YPaS₄ (C2/m) | r²SCAN+rVV10 | rms displacement along one axis at 0 K (Y) 0.045 Å | rms displacement along one axis at 0 K (Pa) 0.033 Å | rms displacement along one axis at 0 K (S) 0.053 Å
Li₂CuP₂O₇ (C2/c) | DFT (r2SCAN) | rms displacement along one axis at 0 K (Li) 0.082 Å | rms displacement along one axis at 0 K (Cu) 0.045 Å | rms displacement along one axis at 0 K (P) 0.042 Å | rms displacement along one axis at 0 K (O) 0.061 Å
K₂CdSn (Cmcm) | DFT (r2SCAN) | rms displacement along one axis at 0 K (K) 0.074 Å | rms displacement along one axis at 0 K (Cd) 0.052 Å | rms displacement along one axis at 0 K (Sn) 0.048 Å
Hf₂Hg (I4/mmm) | DFT (r2SCAN) | rms displacement along one axis at 0 K (Hf) 0.032 Å | rms displacement along one axis at 0 K (Hg) 0.037 Å
Hg3ZrSe2Cl6 (P21/c) | r²SCAN+rVV10 | rms displacement along one axis at 0 K (Hg) 0.045 Å | rms displacement along one axis at 0 K (Zr) 0.042 Å | rms displacement along one axis at 0 K (Se) 0.046 Å | rms displacement along one axis at 0 K (Cl) 0.067 Å
Ta₆Co₁₆Si₇ G phase | DFT (r2SCAN) | rms displacement along one axis at 0 K (Ta) 0.029 Å | rms displacement along one axis at 0 K (Co) 0.036 Å | rms displacement along one axis at 0 K (Si) 0.043 Å
Cs₂UCl₆ (P3̄m1) | r²SCAN+U | rms displacement along one axis at 0 K (Cs) 0.055 Å | rms displacement along one axis at 0 K (U) 0.038 Å | rms displacement along one axis at 0 K (Cl) 0.072 Å
La₅Mo₂O₁₂ (P1) | r²SCAN+U | rms displacement along one axis at 0 K (La) 0.032 Å | rms displacement along one axis at 0 K (Mo) 0.033 Å | rms displacement along one axis at 0 K (O) 0.058 Å
ThCr2Si2-type BaRh2As2 (I4/mmm) | DFT (r2SCAN) | rms displacement along one axis at 0 K (Ba) 0.041 Å | rms displacement along one axis at 0 K (Rh) 0.037 Å | rms displacement along one axis at 0 K (As) 0.040 Å
Gd₂GeB₂O₈ (Pbcn) | DFT (r2SCAN) | rms displacement along one axis at 0 K (Gd) 0.031 Å | rms displacement along one axis at 0 K (Ge) 0.034 Å | rms displacement along one axis at 0 K (B) 0.049 Å | rms displacement along one axis at 0 K (O) 0.053 Å
LiNb₃O₈ (P2₁/c) | DFT (r2SCAN) | rms displacement along one axis at 0 K (Li) 0.099 Å | rms displacement along one axis at 0 K (Nb) 0.034 Å | rms displacement along one axis at 0 K (O) 0.056 Å
NiCrTiS4 (Imma) | DFT (r2SCAN) | rms displacement along one axis at 0 K (Ni) 0.044 Å | rms displacement along one axis at 0 K (Cr) 0.043 Å | rms displacement along one axis at 0 K (Ti) 0.050 Å | rms displacement along one axis at 0 K (S) 0.048 Å
PdSeO3 (Pnma) | DFT (r2SCAN) | rms displacement along one axis at 0 K (Pd) 0.036 Å | rms displacement along one axis at 0 K (Se) 0.038 Å | rms displacement along one axis at 0 K (O) 0.061 Å
Al(TeO3)F (P21/c) | DFT (r2SCAN) | rms displacement along one axis at 0 K (Al) 0.044 Å | rms displacement along one axis at 0 K (Te) 0.032 Å | rms displacement along one axis at 0 K (O) 0.056 Å | rms displacement along one axis at 0 K (F) 0.055 Å
τ-Co₂₀Al₃B₆ | DFT (r2SCAN) | rms displacement along one axis at 0 K (Co) 0.038 Å | rms displacement along one axis at 0 K (Al) 0.051 Å | rms displacement along one axis at 0 K (B) 0.058 Å
InSbS₄ (Imma) | DFT (r2SCAN) | rms displacement along one axis at 0 K (In) 0.041 Å | rms displacement along one axis at 0 K (Sb) 0.037 Å | rms displacement along one axis at 0 K (S) 0.052 Å
Ba₆Te₅Se (C2/m) | r²SCAN+rVV10 | rms displacement along one axis at 0 K (Ba) 0.042 Å | rms displacement along one axis at 0 K (Te) 0.042 Å | rms displacement along one axis at 0 K (Se) 0.049 Å
MoP (I4₁md) | DFT (r2SCAN) | rms displacement along one axis at 0 K (Mo) 0.031 Å | rms displacement along one axis at 0 K (P) 0.042 Å
CaMg(TeO₃)₂ (C2/c) | DFT (r2SCAN) | rms displacement along one axis at 0 K (Ca) 0.050 Å | rms displacement along one axis at 0 K (Mg) 0.056 Å | rms displacement along one axis at 0 K (Te) 0.040 Å | rms displacement along one axis at 0 K (O) 0.067 Å
MgMnGa₄Se₈ (P4̄) | r²SCAN+rVV10 | rms displacement along one axis at 0 K (Mg) 0.060 Å | rms displacement along one axis at 0 K (Mn) 0.051 Å | rms displacement along one axis at 0 K (Ga) 0.045 Å | rms displacement along one axis at 0 K (Se) 0.045 Å
Na₈HfSb₄ (Fd3̄m) | r²SCAN+rVV10 | rms displacement along one axis at 0 K (Na) 0.079 Å | rms displacement along one axis at 0 K (Hf) 0.034 Å | rms displacement along one axis at 0 K (Sb) 0.043 Å
Ca₂OTe (P4/nmm) | DFT (r2SCAN) | rms displacement along one axis at 0 K (Ca) 0.052 Å | rms displacement along one axis at 0 K (O) 0.059 Å | rms displacement along one axis at 0 K (Te) 0.040 Å
C15 ZrZn₂ (Fd3̄m) | DFT (r2SCAN) | rms displacement along one axis at 0 K (Zr) 0.037 Å | rms displacement along one axis at 0 K (Zn) 0.043 Å
Sc₅Sb₄Te (I4/m) | r²SCAN+rVV10 | rms displacement along one axis at 0 K (Sc) 0.049 Å | rms displacement along one axis at 0 K (Sb) 0.037 Å | rms displacement along one axis at 0 K (Te) 0.037 Å
TaFeGe (Pnma) | DFT (r2SCAN) | rms displacement along one axis at 0 K (Ta) 0.029 Å | rms displacement along one axis at 0 K (Fe) 0.041 Å | rms displacement along one axis at 0 K (Ge) 0.036 Å
Mg₁₄ZnNiO₁₆ (Pmmm) | r²SCAN+U | rms displacement along one axis at 0 K (Mg) 0.047 Å | rms displacement along one axis at 0 K (Zn) 0.039 Å | rms displacement along one axis at 0 K (Ni) 0.037 Å | rms displacement along one axis at 0 K (O) 0.051 Å
TlCrF₄ (C2/c) | r²SCAN+U | rms displacement along one axis at 0 K (Tl) 0.047 Å | rms displacement along one axis at 0 K (Cr) 0.039 Å | rms displacement along one axis at 0 K (F) 0.066 Å
Sr₂Mn₃Sb₂O₂ (I4/mmm) | DFT (r2SCAN) | rms displacement along one axis at 0 K (Sr) 0.043 Å | rms displacement along one axis at 0 K (Mn) 0.047 Å | rms displacement along one axis at 0 K (Sb) 0.038 Å | rms displacement along one axis at 0 K (O) 0.064 Å
Sr₃Ir₄Ga₄ (I4̄3m) | DFT (r2SCAN) | rms displacement along one axis at 0 K (Sr) 0.047 Å | rms displacement along one axis at 0 K (Ir) 0.030 Å | rms displacement along one axis at 0 K (Ga) 0.042 Å
Cs₂H₆TeO₆Cl₂ (P2₁/c) | DFT (r2SCAN) | rms displacement along one axis at 0 K (Cs) 0.052 Å | rms displacement along one axis at 0 K (H) 0.141 Å | rms displacement along one axis at 0 K (Te) 0.040 Å | rms displacement along one axis at 0 K (Cl) 0.068 Å | rms displacement along one axis at 0 K (O) 0.072 Å
Ba₃Fe₂WO₉ (P3̄m1) | r²SCAN+U | rms displacement along one axis at 0 K (Ba) 0.034 Å | rms displacement along one axis at 0 K (Fe) 0.040 Å | rms displacement along one axis at 0 K (W) 0.026 Å | rms displacement along one axis at 0 K (O) 0.057 Å
Nd2MgRuO6 (P21/c) | DFT (r2SCAN) | rms displacement along one axis at 0 K (Nd) 0.033 Å | rms displacement along one axis at 0 K (Mg) 0.047 Å | rms displacement along one axis at 0 K (Ru) 0.030 Å | rms displacement along one axis at 0 K (O) 0.056 Å